| compound | symmetry | system | functional | remark | result |
|---|---|---|---|---|---|
| Cd5ZnSSe5 | Cm | +2.4% uniaxial strain along [010] | LAK | - | directionally averaged hole effective mass (harmonic mean) 0.348 mₑ |
| Hf3NbO8 | Cmmm | - | PBE | - | mean atomic volume 10.9 Å^3/atom |
| Nb3RuCN2 | I4mm | - | PBEsol | without LO-TO splitting | ω_max(Γ) 655 cm⁻¹ |
| Sn2S3Se | P3m1 | at 1 GPa | HSE06@PBE | - | calculated energy band gap 1.22 eV |
| Ba2Ni5Ge4 | C2/m | +1.6% biaxial strain in the (010) plane, other dimensions held | rev-vdW-DF2 | - | calculated energy band gap 0.00 eV |
| L12 YIn3 | - | - | MACE-MPA-0 (machine-learned potential) | - | arithmetic mean of the Voigt and Reuss shear moduli 31.88 GPa; VRH Young's modulus 80.05 GPa; elastic stiffness coefficient c11 88.89 GPa; elastic stiffness coefficient c12 37.41 GPa; elastic stiffness coefficient c44 36.77 GPa; Poisson's ratio (Voigt–Reuss–Hill average) 0.256 |
| KY2CuS4 | Cmcm | +1% biaxial strain in the (001) plane, other dimensions held | PBEsol | - | mean NN distance 2.564 Å; minimum distance from K to its nearest neighbors 3.098 Å; longest K bond length in the first coordination shell 3.223 Å |
| MgZn2S3 | Cc | - | LDA | - | lattice parameter along the a axis 6.611 Å; b-axis lattice constant 11.49 Å; cell parameter along the c axis 6.599 Å; D_calc 3.528 g/cm³; mean NN distance 2.317 Å; interaxial angle β in the conventional cell 109.3 ° |